Computed values

crystal; symmetry; case; theory; remark; formation energy [eV/atom]; observed
rock-salt RbI; -; -; PBE+D3(BJ); -; -1.82; formation enthalpy = -328 kJ/mol (298 K)
PbSiC2; R3m; -; DFT (PBEsol); -; 0.83; -
CrCoB2; Pmn21; -; DFT (PBEsol); -; -0.45; -
CuNi4FeS8; F-43m; -; r2SCAN meta-GGA; doubtful: it includes the strain energy of another functional's geometry; -0.41; -
Ag2MnGeS4; I-42m; -; PET-OMat-S (machine-learned potential); not the ground state; -0.18; -
Pd2Si; I4/mmm; -; DFT (PBE); -; -0.60; Pd2Si (P-62m): formation enthalpy = -240 kJ/mol (298 K)
Sc2InAlN4; P2/m; -; r2SCAN meta-GGA; doubtful: it includes the strain energy of another functional's geometry; -1.34; -
Ga5AlN3Sb3; Pm; -; revPBE; doubtful: it includes the strain energy of another functional's geometry; -0.05; -
ReMoS2Se2; P3m1; -; SCAN; doubtful: it includes the strain energy of another functional's geometry; -0.48; -
HfTe5; Cmcm; -; PET-MAD-S 1.6 (machine-learned potential); doubtful: it includes the strain energy of another functional's geometry; -0.51; -
CoPdNi6; P4/mmm; -; DFT (PBEsol); -; 0.02; -
TaVP2; Pmm2; -; DFT (PBEsol); -; -0.94; -
LaPb2TaO6; R3; R3 order with 59% unlike pairs; LAK; doubtful: it includes the strain energy of another functional's geometry; -2.64; -
Hf4Si3Ge; P2/m; -; PET-OMat-S (machine-learned potential); -; -0.46; -
MnSi2; Fm-3m; -; SevenNet-l3i5 (machine-learned potential); -; -0.27; -
CsCuI3; P63/mmc; -; DFT (PBE); -; -0.77; -
Ca4Au2PbBi; R-3m; -; DFT (PBE); -; -0.75; -
GaSb; R-3m; -; DFT (PBE); doubtful: it includes the strain energy of another functional's geometry; 0.17; GaSb (F-43m): formation enthalpy = -41.86 kJ/mol, or -0.2169 eV/atom (298 K)
BiSb; P63/mmc; -; DFT (PBE); -; 0.09; -
ZrBr2; -; 2D sheet; DFT-LDA; -; -1.68; -
HfTi2VSi4; Pmm2; -; DFT (PBE); -; -0.44; -
W4Se5Te3; P3m1; -; PBE+D3(BJ); -; -0.35; -
BaPbZr2O6; Cm; -; r2SCAN meta-GGA; doubtful: it includes the strain energy of another functional's geometry; -3.18; -
Fe2CoNi; P2/m; -; SCAN; doubtful: it includes the strain energy of another functional's geometry; -0.03; -
Pb2HfZrO6; P4/mmm; -; r2SCAN meta-GGA; doubtful: it includes the strain energy of another functional's geometry; -2.77; -
BaSc2HfO6; P4/mmm; -; DFT (PBEsol); -; -2.98; -
MgZnS2; P3m1; -; PET-MAD-S 1.6 (machine-learned potential); -; -1.33; -
SbGaAs2; P3m1; -; DFT-LDA; -; 0.06; -
Mg3Sb2P4; P-43m; -; r2SCAN meta-GGA; -; -0.15; -
Sn3Si5; Amm2; -; DFT (PBE); doubtful: it includes the strain energy of another functional's geometry; 0.16; -
SrPbSn2Se6; P4/mmm; -; r2SCAN meta-GGA; doubtful: it includes the strain energy of another functional's geometry; -0.48; -
Fe13Ni3; P4/mmm; -; DFT (PBE); -; 0.02; -